First-principles data

| compound | functional | remark | result |
|---|---|---|---|
| one Ge atom adsorbed on O-covered TiN(111) (1 ML O at the positions of the next N plane) | r2SCAN+rVV10 | an idealized termination | distance to the nearest O atom (at its lowest site) 1.99 Å; height above the clean surface's outermost atom (at its lowest site) 1.38 Å; Bader charge (at its lowest site) 1.38 e; magnitude of its Hirshfeld spin moment (at its lowest site) 0.00 μB |
| single Si adatom on uncoated MgO(100) | r2SCAN+rVV10 | - | distance to the nearest O atom (at the easiest hop's saddle) 2.13 Å; height above the clean surface's outermost atom (at the easiest hop's saddle) 1.71 Å; Bader charge (at the easiest hop's saddle) -0.09 e; magnitude of its Hirshfeld spin moment (at the easiest hop's saddle) 0.00 μB |